Calculated properties

Hf<sub>3</sub>NbS<sub>8</sub> (space group P2/m), +3% uniaxial strain parallel to [010]
functional: r2SCAN+D3(BJ)
unit cell dimension a: 6.136 Å
lattice constant b: 3.656 Å
c-axis lattice parameter: 11.65 Å
mass density: 5.620 g/cm3
nearest-neighbor distance averaged over all atoms: 2.510 Å
smallest first-neighbour distance of hafnium: 2.515 Å